Calculated properties

PBE predicts that the (110) surface of Sc3In2N5 in I4/mmm (6.9 Å film) has a mean distance to the nearest neighbour of 2.229 Å, a distance between the film's outermost nuclei of 4.690 Å and a shortest distance between two atoms of 2.180 Å.
PBE predicts that the (101) surface plane of CuHgZr<sub>4</sub> in P4/mmm (6.2 Å thick layer) has a mean distance to the nearest neighbour of 2.905 Å, a distance between the film's outermost nuclei of 5.334 Å and a shortest distance between two atoms of 2.784 Å.
PBE gives the (11-20) surface of PbSnSTe in R3m (6.6 Å film) a mean distance to the nearest neighbour of 2.742 Å, a distance between the film's outermost nuclei of 4.610 Å and a shortest distance between two atoms of 2.553 Å.
PBEsol gives the (100) surface of HfZrN2 in Pmmn (4.7 Å film) a mean distance to the nearest neighbour of 2.099 Å, a distance between the film's outermost nuclei of 3.036 Å and a shortest distance between two atoms of 2.041 Å.
PBE+D3(BJ) predicts that a sheet of In3GaSe4 in Pm (2 layers) has a mean distance to the nearest neighbour of 2.588 Å, a height between the outermost atoms of 13.60 Å and a mean spacing of the layers of 8.238 Å.
PBEsol predicts that the (110) surface plane of ordered Ge<sub>0.5</sub>Si<sub>0.5</sub>O<sub>2</sub> in I4<sub>1</sub>md (8.6 Å thick layer) has a mean distance to the nearest neighbour of 1.769 Å, a distance between the film's outermost nuclei of 8.369 Å and a shortest distance between two atoms of 1.707 Å.
PBEsol predicts that the (100) surface plane of CaGa in Cmcm (3.9 Å thick layer) has a mean distance to the nearest neighbour of 2.744 Å, a distance between the film's outermost nuclei of 2.514 Å and a shortest distance between two atoms of 2.522 Å.
PBE predicts that the (10-10) surface of Hf2ZrCN2 in P-3m1 (5.6 Å film) has a mean distance to the nearest neighbour of 2.074 Å, a distance between the film's outermost nuclei of 4.218 Å and a shortest distance between two atoms of 2.036 Å.
PBE gives the (001) surface of NiB in Cmcm (10.4 Å film) a mean distance to the nearest neighbour of 1.939 Å, a distance between the film's outermost nuclei of 8.826 Å and a shortest distance between two atoms of 1.779 Å.
PBEsol gives the (110) surface plane of stishovite (O<sub>2</sub>Si) in P4<sub>2</sub>/mnm (11.8 Å thick layer) a mean distance to the nearest neighbour of 1.732 Å, a distance between the film's outermost nuclei of 11.35 Å and a shortest distance between two atoms of 1.674 Å.
PBE predicts that the (110) surface plane of CHfN<sub>2</sub>Zr<sub>2</sub> in I4mm (4.6 Å thick layer) has a mean distance to the nearest neighbour of 2.211 Å, a distance between the film's outermost nuclei of 2.442 Å and a shortest distance between two atoms of 2.121 Å.
PBE predicts that the (001) surface of Ni in Fm-3m (5.3 Å film) has a mean distance to the nearest neighbour of 2.451 Å, a distance between the film's outermost nuclei of 3.414 Å and a shortest distance between two atoms of 2.451 Å.
PBE predicts that a (110) film of CdS (about 15 Å thick, with Te for the outermost S) has a mean distance to the nearest neighbour of 2.562 Å, a height between the outermost atoms of 13.72 Å and a distance from a replaced site to the nearest atom of the rest of the film of 2.739 Å.
r2SCAN gives the (010) surface plane of SiTi in Cmmm (10.3 Å thick layer) a mean distance to the nearest neighbour of 2.630 Å, a distance between the film's outermost nuclei of 8.489 Å and a shortest distance between two atoms of 2.629 Å.
PBEsol gives the (110) surface plane of hafnon (HfO<sub>4</sub>Si) (4.7 Å thick layer) a mean distance to the nearest neighbour of 1.736 Å, a distance between the film's outermost nuclei of 4.246 Å and a shortest distance between two atoms of 1.650 Å.
PBEsol gives the (001) surface plane of scheelite-type GeO<sub>4</sub>Zr (10.5 Å thick layer) a mean distance to the nearest neighbour of 1.844 Å, a distance between the film's outermost nuclei of 9.692 Å and a shortest distance between two atoms of 1.792 Å.
PBEsol gives the (010) surface of CoTe2 in Pnnm (12.4 Å film) a mean distance to the nearest neighbour of 2.475 Å, a distance between the film's outermost nuclei of 11.20 Å and a shortest distance between two atoms of 2.392 Å.
PBE gives the (100) surface plane of ordered Mg<sub>0.5</sub>Zn<sub>0.5</sub>O in Pmn2<sub>1</sub> (9.9 Å thick layer) a mean distance to the nearest neighbour of 1.948 Å, a distance between the film's outermost nuclei of 8.288 Å and a shortest distance between two atoms of 1.892 Å.
PBE predicts that the (100) surface of GaAl2P3 in I-4m2 (5.8 Å film) has a mean distance to the nearest neighbour of 2.356 Å, a distance between the film's outermost nuclei of 4.313 Å and a shortest distance between two atoms of 2.332 Å.
PBE+D3(BJ) predicts that a nanosheet of MoNbSe<sub>4</sub> in Cm (3-layer) has a mean distance to the nearest neighbour of 2.546 Å, a height between the outermost atoms of 15.86 Å and a mean spacing of the layers of 6.210 Å.
PBEsol predicts that the (11-20) surface plane of AsBeGeP in R3m (3.8 Å thick layer) has a mean distance to the nearest neighbour of 2.189 Å, a distance between the film's outermost nuclei of 2.518 Å and a shortest distance between two atoms of 2.156 Å.
PBE predicts that a (010) surface slab of FeSb<sub>2</sub> (~10 Å thick, outermost Sb replaced by P) has a mean distance to the nearest neighbour of 2.362 Å, a height between the outermost atoms of 7.074 Å and a distance from a replaced site to the nearest atom of the rest of the film of 2.126 Å.
PBE gives a nanosheet of ordered In<sub>0.75</sub>Ga<sub>0.25</sub>Te<sub>0.5</sub>Se<sub>0.25</sub>S<sub>0.25</sub> a mean distance to the nearest neighbour of 2.614 Å, a height between the outermost atoms of 5.478 Å, a lattice constant a of 4.143 Å, a lattice constant b of 7.123 Å, a mean distance from In to its 4 nearest neighbours of 2.748 Å and a mean distance from Ga to its 4 nearest neighbours of 2.619 Å.
PBEsol predicts that the (100) surface of ZrTiO4 in Pmn21 (3.9 Å film) has a mean distance to the nearest neighbour of 1.834 Å, a distance between the film's outermost nuclei of 2.453 Å and a shortest distance between two atoms of 1.806 Å.
PBEsol gives the (010) surface plane of GeSc<sub>2</sub>Se<sub>2</sub>Te<sub>2</sub> in Imm2 (8.6 Å thick layer) a mean distance to the nearest neighbour of 2.658 Å, a distance between the film's outermost nuclei of 6.252 Å and a shortest distance between two atoms of 2.580 Å.
PBEsol predicts that the (10-11) surface plane of Fe<sub>2</sub>O<sub>3</sub> in R-3c (5.8 Å thick layer) has a mean distance to the nearest neighbour of 1.805 Å, a distance between the film's outermost nuclei of 5.387 Å and a shortest distance between two atoms of 1.756 Å.
PBE predicts that the (100) surface plane of MnP-type NiSi in Pnma (7.8 Å thick layer) has a mean distance to the nearest neighbour of 2.284 Å, a distance between the film's outermost nuclei of 6.830 Å and a shortest distance between two atoms of 2.248 Å.
PBEsol gives the (111) surface plane of vacancy-ordered double perovskite Cl<sub>6</sub>Cs<sub>2</sub>Sn (17.9 Å thick layer) a mean distance to the nearest neighbour of 2.708 Å, a distance between the film's outermost nuclei of 14.77 Å and a shortest distance between two atoms of 2.442 Å.
PBE gives the (001) surface plane of rutile O<sub>2</sub>V (7.1 Å thick layer) a mean distance to the nearest neighbour of 1.834 Å, a distance between the film's outermost nuclei of 5.665 Å and a shortest distance between two atoms of 1.768 Å.
PBEsol predicts that the (100) surface plane of MoTa in Cmmm (9.6 Å thick layer) has a mean distance to the nearest neighbour of 2.668 Å, a distance between the film's outermost nuclei of 7.864 Å and a shortest distance between two atoms of 2.612 Å.
PBE predicts that the (010) surface plane of ordered Hf<sub>0.5</sub>Zr<sub>0.5</sub>O<sub>2</sub> in Pc (5.3 Å thick layer) has a mean distance to the nearest neighbour of 2.002 Å, a distance between the film's outermost nuclei of 4.548 Å and a shortest distance between two atoms of 1.985 Å.
PBEsol gives a (100) surface slab of PSnSr (~9 Å thick, indexed on the ordered crystal's axes, outermost Sn replaced by Cd) a mean distance to the nearest neighbour of 2.593 Å, a height between the outermost atoms of 6.540 Å and a distance from a replaced site to the nearest atom of the rest of the film of 2.416 Å.